r2SCAN gives Cr on the Pt site (Cr<sub>Pt</sub>) (site 2 of 2) in FePt<sub>3</sub> [P4/mmm, #123] (1 out of 24) (remark: doubtful: the run may have ended in a false, metastable or unconverged electronic or spin state) a unit-cell parameter a of 3.909 Å, a lattice parameter c of 3.828 Å, an average bond length at the dopant site (12 nearest neighbors) of 2.732 Å and a change in average atomic volume of -0.171 %.
HSE06 predicts that the (0001) surface of CrAl3 [P63/mmc] (9.1 Å film) (remark: doubtful: it includes the strain energy of another functional's geometry) has a γ<sub>surf</sub> of 1.0 J m-2.
vdW-DF2 gives ZnAlGaSeTe<sub>3</sub> [P1, #1] a hole eff. mass (directional harmonic avg.) of 0.279 m_0.
r2SCAN gives the (11-20) surface of BaSrPd2P2 [P-3m1] (8.3 Å film) a DOS near E<sub>F</sub> (about ±0.2 eV) of 0.673 states/eV per atom.
PBEsol predicts that MgCdHf<sub>2</sub>Pt<sub>3</sub> [Pm, #6] (remark: doubtful: it relaxed to a cell whose proportions differ from the given one's by over 8%) has a calculated VBM–CBM gap of 0.0 eV.
r2SCAN gives A15 Cr<sub>3</sub>Ru a DOS near E<sub>F</sub> (about ±0.4 eV) of 1.232 states/eV per atom.
HSE06 predicts that the (0001) surface of VMo4 [R-3m] (17.9 Å film) has a calculated VBM–CBM gap of 0.0 eV.
PBEsol gives Mo3Ga3B [Imm2] a DOS near E<sub>F</sub> (about ±0.4 eV) of 0.729 states/eV per atom.
r2SCAN predicts that the (110) surface of Y<sub>2</sub>CoAg [P4/mmm, #123] (d<sub>slab</sub> = 9.5 Å) has a spin polarization P close to the Fermi level of 1.27 % and a maximum spin magnetic moment on a single atom of 1.378 μB.
PET-OMat-S (machine-learned potential) gives ScAgZrS<sub>4</sub> [Imma, #74] a K<sub>0</sub> of 68 GPa.
rev-vdW-DF2 predicts that La<sub>6</sub>SbAs<sub>2</sub>Br<sub>6</sub> [P-31m, #162] has a formation enthalpy of -1.9 eV per atom.
HSE06 gives F on the O site (F<sub>O</sub>) (site 1 of 11) in Magnéli phase Ti<sub>6</sub>O<sub>11</sub> (1 out of 22) a DOS near E<sub>F</sub> (about ±0.4 eV) of 0.096 states/eV per atom, a spin polarization P close to the Fermi level of 82.75 %, a net magnetic moment of the simulation cell (spin only) of 5 μB and a maximum spin magnetic moment on a single atom of 0.657 μB.
TM predicts that Pt substituting for Ni in TiNiSb [F-43m] (1 in 8) has a DOS near E<sub>F</sub> (about ±0.4 eV) of 1.156 states/eV per atom.
EV93 predicts that the (010) surface of MgZn3O4 [P21/m] (4.5 Å film) has a workfunction of 4.0 eV.
HISS predicts that a (001)-cut slab of Ti<sub>5</sub>O<sub>2</sub> (thickness ≈ 8 Å, Hf substituted for the outermost Ti) has a calculated VBM–CBM gap of 0.0 eV.
GAM predicts that a (10-10) film of Sr2CaAg6 (about 7 Å thick ({11-20} on the underlying hexagonal axes), with Au for the outermost Ag) has a workfunction of 3.5 eV.
OFR2 predicts that O on the S site (O<sub>S</sub>) in beta-mercury sulfide (6.25% O substitution) has a calculated energy gap between occupied and unoccupied states of 0.000 eV.
LDA predicts that B on the Ga site (B<sub>Ga</sub>) (next to 3 N) in GaAlNAs [Cm, #8] (1 out of 9) has a DOS near E<sub>F</sub> (about ±0.4 eV) of 0.059 states/eV per atom.
HSE06 predicts that a neutral Pt vacancy defect (Vac<sub>Pt</sub>) (site 4 of 4) in Ta<sub>2</sub>Pt<sub>9</sub>Ag [P4/mmm, #123] (24-atom supercell) has a DOS near E<sub>F</sub> (about ±0.4 eV) of 0.286 states/eV per atom.
HSE06 gives C on the N site (C<sub>N</sub>) in MgLa<sub>4</sub>N [P-1, #2] (1 out of 6) a DOS near E<sub>F</sub> (about ±0.4 eV) of 0.829 states/eV per atom.
HSE06+BSE gives CaZrGe<sub>2</sub>O<sub>7</sub> [C2, #5] a lowest direct exciton binding energy of 0.630 eV, an E<sub>X</sub> (lowest bright state) of 5.345 eV and a real part of the complex refractive index at 589 nm with excitonic effects of 1.940.
PBEsol predicts that a (001)-cut slab of CrRh<sub>2</sub> (thickness ≈ 11 Å, Mo substituted for the outermost Cr) has a DOS near E<sub>F</sub> (about ±0.2 eV) of 0.993 states/eV per atom.
HSE06 predicts that the (010) surface of Cd<sub>4</sub>S<sub>3</sub>Se [C2/m, #12] (d<sub>slab</sub> = 7.7 Å) has a calculated VBM–CBM gap of 1.1 eV.
BEEF-vdW gives Hf on the Ta site (Hf<sub>Ta</sub>) in 2H-tantalum diselenide (1 out of 8) an energy of substitution of -0.9 eV.